Simulation summary

Crystal, Symmetry, Functional, Reflectivity at 450 nm [%], Reflectivity at 550 nm [%], Reflectivity at 633 nm [%], Reflectivity at 650 nm [%]
TlTh2H4, I4/mcm, r²SCAN, 48, 55, 56, 56
GaZnCuRh, F-43m, r²SCAN, 37, 45, 56, 60
Sc5AsS5, C2/m, r²SCAN, 26, 20, 14, 12
CuMg3, Pnma, r²SCAN, 84, 84, 85, 85
Ba2AgAu, Amm2, r²SCAN, 47, 42, 50, 52
Al2Fe4Mn2C, P4/mmm, r²SCAN, 47, 54, 56, 57
TaHf3C4, Cmmm, r²SCAN, 38, 38, 32, 31
YScNi2Zn, Imm2, r²SCAN, 51, 52, 52, 54
Rh5Ta2Ge, Pbam, r²SCAN, 53, 53, 51, 50
MgVGe, P4/nmm, r²SCAN, 46, 46, 48, 49
Rh3Y2Ge, R-3m, r²SCAN, 59, 59, 60, 60
ZnCuPtTi, F-43m, r²SCAN, 41, 52, 54, 56
ZrCu2Te3, C2/m, r2SCAN+rVV10, 39, 40, 40, 40
ordered LaIn2.5Ga0.5, Amm2, r²SCAN, 55, 67, 69, 70
Pb3TlCs4F12, Im-3m, r²SCAN, 6, 5, 3, 3
Ga2MgBa2, C2/m, r²SCAN, 51, 51, 47, 47
WCo8, I4/mmm, r²SCAN, 59, 61, 63, 62
ScAu3Zn2, P-3m1, r²SCAN, 54, 61, 68, 70
SrIn4Ge2, Cmmm, r²SCAN, 69, 72, 72, 71
PdPbAg2Br8, P2/m, r2SCAN+rVV10, 12, 24, 32, 33
Pt2Pd6Mo, C2/m, r²SCAN, 72, 73, 73, 73
Ag6AlF8, P-3m1, r²SCAN, 10, 6, 4, 3
HfAsTe, Immm, r²SCAN, 37, 41, 41, 42
V8Cr2Co, C2/m, r²SCAN, 55, 59, 62, 63
Sn6Ni4Sc, I-42m, r²SCAN, 53, 57, 57, 56
InZnAg2, P4mm, r²SCAN, 73, 73, 74, 74
Zr3NbC4, R-3m, r²SCAN, 41, 41, 41, 41
La2Au4InAl3, P-4m2, r²SCAN, 46, 58, 55, 56
Sn4Au3PdBa2, P-4m2, r²SCAN, 46, 52, 55, 56
AuRuTa2, I4/mmm, r²SCAN, 56, 63, 62, 62
Ga3Cu5La2, Ibam, r²SCAN, 50, 55, 63, 64
La6SbSe5, C2/m, r2SCAN+rVV10, 23, 19, 13, 14